First-principles data

## bare Ru(0001), reaction [C4H6O]H* + RuO4 → [C4H6O]ORuO2(OH)* at a full inhibitor layer of butanal (bound by butanal → C4H7O* + ½ H2; 3.8 per nm²), 1.57 nm² cell, gas at 10 Pa
transition-state theory on optB88-vdW//r²SCAN+rVV10 results
remark: not checked against measurements; its electronic state is in doubt; with estimated vibrations
log10 of the reaction probability at 250 °C: -0.3